Simulation summary

According to r2SCAN ΔSCF on r2SCAN+rVV10 geometries, a surface Hf atom (bonded to 6 O; 1.7 Å below the adsorbate-free surface's top heavy atom) beside adsorbed atomic O on aminated monoclinic HfO2(001), with 3.8 bridging NH2 and 3.8 bridging OH per nm² (coverage 0.95 per nm²) (remark: its lab check passed, but had no case like this; the surface is metastable, as it has a lower form; at best metastable, as a reacted form is lower; a bond of the surface opens; less sure for a transition metal in a compound) has a binding energy offset of the hafnium 4f7/2 photoemission peak from the substrate's own peak of 0.09 eV, a Hf 4f7/2 BE shift from the substrate line (initial-state part only) of -0.07 eV and a final-state relaxation term in BE(Hf 4f7/2) − BE(substrate Hf 4f7/2) of 0.16 eV.